Computed values

[r2SCAN ΔSCF on r2SCAN+rVV10 geometries] low-cristobalite SiO2 (101) facet terminated by single silanols at 4.9/nm², C atom (in C6H19N3OTa; bonded to 3 H and N; one of 6 alike) of the adsorbed product of the step O-Ta(NMe2)4* + H2O → O-Ta(NMe2)3(OH)* + HNMe2 (earlier: Ta(NMe2)5 binds at O-H and loses NMe2 as HNMe2), adsorption density 0.61 nm⁻² (remark: its lab check passed, but had no case like this; the product may have lower forms): C 1s binding energy (referenced to the vacuum level of the adsorbate-free surface, calibrated to one measured line) = 291.26 eV